DFT results

With PBEsol, we obtain for tetragonal YCoAl₅ [P4/mmm] (at the lattice parameters of ScCoAl₅) a resistivity from phonons at 300 K (in the basal plane) of 6.589 μΩ cm, a resistivity from phonons at 300 K (along c) of 18.04 μΩ cm, an electron-phonon coupling constant λ of 0.169 and an electrons' mean free path at 300 K of 20.12 nm. With PBEsol, we obtain for rutile hafnium(IV) oxide [P4₂/mnm] ((001) biaxial strain, ε = -2%) an energy relative to the unstrained cell of 12.61 meV/atom and a mean in-plane stress, positive in tension of -8.055 GPa.